Simulation summary

When a neutral zirconium vacancy (VZr) in ZrTiPt2Si4 (Pm) (32-atom cell) is calculated with PBE, the mean outward displacement of first-shell atoms from the defect site is -0.158 Å and the maximum change in position of a host atom is 0.551 Å. When a neutral Te-on-Pb antisite in PbMgSeTe (R3m) (28-atom cell) is calculated with r2SCAN, the mean outward displacement of first-shell atoms from the defect site is 0.047 Å and the maximum change in position of a host atom is 0.455 Å. When a neutral antimony-on-gallium antisite (SbGa) (next to 4 As) in In4Ga2As5Sb (P3m1) (36-atom cell) is calculated with PBE, the mean outward displacement of first-shell atoms from the defect site is 0.230 Å and the maximum change in position of a host atom is 0.294 Å. We ran PBE+D3(BJ) on a neutral S-on-Sn antisite (next to 3 Se and 3 Te) in Sn2S2SeTe (P3m1) (under -0.75% of biaxial strain in the (0001) plane (on the ordered crystal's own axes), 24-atom cell) and found that its mean outward displacement of first-shell atoms from the defect site is -0.121 Å and its maximum change in position of a host atom is 0.171 Å. When a neutral strontium-on-barium antisite (SrBa) (13-fold site) in Ba2SrCdGe4Si (Cm) (27-atom cell) is calculated with PBEsol, the mean outward displacement of first-shell atoms from the defect site is -0.017 Å and the maximum change in position of a host atom is 0.072 Å. When a neutral magnesium vacancy (VMg) (site 2 of 9) in Mg17Tl6Al6 (C2) (29-atom cell) is calculated with LDA, the mean outward displacement of first-shell atoms from the defect site is -0.046 Å and the maximum change in position of a host atom is 0.499 Å. When a neutral silicon-on-germanium antisite (SiGe) in GeSi5 (P2/m) (24-atom cell) is calculated with PBE, the mean outward displacement of first-shell atoms from the defect site is -0.037 Å and the maximum change in position of a host atom is 0.043 Å. We ran PBE on a neutral V vacancy in HfVH4 (R-3m) (24-atom cell) and found that its mean outward displacement of first-shell atoms from the defect site is 0.048 Å and its maximum change in position of a host atom is 0.076 Å. We ran PBEsol on a neutral oxygen vacancy (VO) in copper monoxide (P42/mmc) (32-atom cell) and found that its mean outward displacement of first-shell atoms from the defect site is -0.149 Å and its maximum change in position of a host atom is 0.151 Å. We ran PBEsol on a neutral silicon vacancy (VSi) (site 5 of 6) in SnGeSi3 (R3m) (30-atom cell) and found that its mean outward displacement of first-shell atoms from the defect site is -0.235 Å and its maximum change in position of a host atom is 0.582 Å. When a neutral tantalum vacancy (VTa) in TaNbO5 (C2/m) (28-atom cell) is calculated with PBE, the mean outward displacement of first-shell atoms from the defect site is 0.194 Å and the maximum change in position of a host atom is 0.765 Å. When a neutral silicon vacancy (VSi) in SiGe (Pmma) (32-atom cell) is calculated with PBEsol, the mean outward displacement of first-shell atoms from the defect site is -0.254 Å and the maximum change in position of a host atom is 0.351 Å. We ran PBE on a neutral oxygen vacancy (VO) (next to 1 Hf and 2 Sn) in HfSnO4 (Cmmm) (under +1.6% of biaxial strain in the (100) plane ({110} on the underlying tetragonal axes), 24-atom cell) and found that its mean outward displacement of first-shell atoms from the defect site is -0.012 Å and its maximum change in position of a host atom is 0.164 Å. We ran PBEsol on a neutral strontium vacancy (VSr) (next to 1 Cd, 4 Ge and 3 Hg) in Sr4HgCdGe2 (R-3m) (32-atom cell) and found that its mean outward displacement of first-shell atoms from the defect site is -0.574 Å and its maximum change in position of a host atom is 3.199 Å. We ran PBEsol on a neutral fluorine vacancy (VF) in Rb2PdAgF6 (I4/mmm) (30-atom cell) and found that its mean outward displacement of first-shell atoms from the defect site is -0.196 Å and its maximum change in position of a host atom is 0.260 Å. When a neutral germanium vacancy (VGe) in SnGeSiN4 (P21/m) (28-atom cell) is calculated with LDA, the mean outward displacement of first-shell atoms from the defect site is 0.047 Å and the maximum change in position of a host atom is 0.278 Å.